- Cs₃KCdSe₃ in No. 159: r²SCAN+rVV10 density 4.19 g/cm³, energy above competing phases 74 meV/atom, cohesive energy 2.78 eV/atom
- La2O2(SO4) in I-42m: DFT-r2SCAN formation energy -2.88 eV per atom
- Sr3Fe2SiO8 in Pmc21: r²SCAN linear response, Monte Carlo Néel temperature by linear response 604 K
- CoThN₂ in No. 123: DFT-r2SCAN volume 12.6 Å³ per atom